(101) face of α-cristobalite (SiO2) bearing 4.9 single silanols (≡Si–OH) per square nanometre, reaction O-Al(iBu)2* + H → O-Al(iBu)* + isobutane (ligand's removal by a hydrogen atom; following O-H* + Al(iBu)3 → O-Al(iBu)2* + isobutane; the grafted Al is bonded to one O and one OH of the surface), simulation cell of area 1.63 nm² by HSE06-D3(BJ)//r²SCAN+rVV10 → calculated thin-slab band gap including surface states before the reaction 5.10 eV, ε_HOMO of the starting slab relative to the vacuum level -6.52 eV, energy of the slab's lowest unoccupied state relative to the vacuum level before reaction -1.42 eV, calculated HOMO–LUMO gap of the thin slab at the TS (including surface states) 1.71 eV, calculated E_gap (thin slab, incl. surface states, after reaction, any gas product removed) 2.44 eV, E_HOMO − E_vac of the slab after the reaction step with any gaseous product removed -4.55 eV
an intermediate of the gas-phase oxidative addition TaHCp2 + SiH4 → TaH2(SiH3)Cp2, triplet, with both the old and the new bonds by ωB97X-D3(BJ) → length of the Si–H bond that is cleaved in the reaction 1.77 Å, Mayer bond order of the Si–H bond broken in the reaction 0.39, Ta-Si bond distance (bond that forms during the reaction) 2.63 Å, Mayer bond index of the Ta-Si bond that the reaction creates 0.63, Ta-H bond distance (bond that forms during the reaction) 1.81 Å, Mayer bond index of the Ta-H bond that the reaction creates 0.58
decomposition of MoO2Cl2* to MoOCl2* + O* over silicon-terminated Mo3Si(110) with preadsorbed hydrogen (14.8 atoms/nm²), A = 1.35 nm² by harmonic transition-state theory on RPBE//rev-vdW-DF2 (remark: the layer rearranges into a higher form than its reference, and a lower one may exist; an adsorbed state may be short-lived; a lower path, on which other bonds change too, may exist; may be too fast, as any rise to the separated fragments isn't counted) → log10 k_f(200 °C) in s⁻¹ 4.1, log10 k_f(300 °C) in s⁻¹ 5.7, log10 k_f(400 °C) in s⁻¹ 6.8
a-In–Ga–Zn–O with cation ratio In:Ga:Zn = 2:3:1, O atom (neighbours Ga at 1.82 Å (which has 4 O), Ga at 1.84 Å (4 O), In at 2.25 Å (6 O)), non-defective cell, melt-quench realization 3 by r²SCAN ΔSCF (remark: not checked against measurements; a learned potential made the glass) → core-electron binding energy shift ΔCEBE of O 1s from the O mean in the defect-free film 0.04 eV
cubic GaP [F-43m, cubic], lattice Ga atom given an initial recoil energy, E_recoil = 11.9 eV, single run, T = 0 K, N = 144 atoms, CN = 4 (P), PKA direction [0.34 0.92 -1], 49° off the PKA→P bond vector, impact parameter b = 1.0 Å to Ga 3.7 Å ahead by HSE06 on r²SCAN geometries (remark: not checked against measurements) → stored energy of the relaxed damage 6.54 eV
cyclo[CH2CH2CH2CH2CH2CH2CHCH] adsorbed on Al/Cu-terminated η2-CuAl(001) (axes b < c < a) by r²SCAN+rVV10//rev-vdW-DF2 (remark: the same calculation in rev-vdW-DF2 missed its lab check) → energy of adsorption (negative = exothermic) -1.35 eV, ΔE_f [CH4(g)/H2(g) reference] 6.38 eV
Si3N4 capped with SiO2, Si atom (bonded to 3 N at 1.82 to 1.93 Å; 5.5 Å from the defect's centre; 2.1 Å into the amorphous Si3N4 from the interface) at a Si dangling bond (backed by three N) with Al in place of the Si (charge -3; spin moment 1 μB; 2.1 Å into the amorphous Si3N4 from the interface) in a stack by PBEsol ΔSCF on HSE06 geometries (remark: atoms' shifts narrowly missed their lab check; one small model of the interface; the mean of any spin-split line; the frozen core made Si's shifts 12% too large in test molecules) → Si 2p XPS peak shift toward higher binding energy from the average position inside the amorphous Si3N4 before the defect is introduced -2.78 eV
In2O3 (amorphous), In atom (bonded to 5 O; to 6 O without the defect; 3.70 Å from the defect) at interstitial H (charge +1; as a hydroxyl; nearest metals In at 2.6 Å, In at 2.7 Å, In at 2.7 Å, In at 2.9 Å and In at 2.9 Å) by r²SCAN (remark: not checked against measurements; a learned potential made the glass; without the cell's charged background, about 0.2 eV higher per unit of positive charge; with the core hole its sign may differ) → initial-state In 1s core-level binding energy shift relative to the In average in the defect-free film -0.03 eV, defect-induced initial-state shift in the In 1s binding energy of the same atom 0.21 eV